r2SCAN ΔSCF on r2SCAN+rVV10 geometries predicts that a surface Ir atom (bonded to 9 Ir, and to N of the adsorbate; 1.2 Å below the adsorbate-free surface's top heavy atom) beside reacted SiH2(NMe2)2 (split into C4H12N2Si (on Ir and O), H (on O) and H (on Ir)) on Ir(111) with a quarter monolayer of O adsorbed at fcc hollows in a (2×2) pattern (coverage 0.98 per nm²) (remark: its lab check passed, but had no case like this; other products may be lower) has an Ir 4f7/2 core-level binding energy (CLBE, Fermi-level reference, aligned to one measured peak) of 60.75 eV, an Ir 4f7/2 binding energy shift relative to the substrate peak of -0.06 eV, an Ir 4f7/2 CLS in the initial-state approximation, relative to the substrate peak of -0.15 eV and an Ir 4f7/2 XPS shift due to final-state effects, measured from the substrate's own peak of 0.09 eV.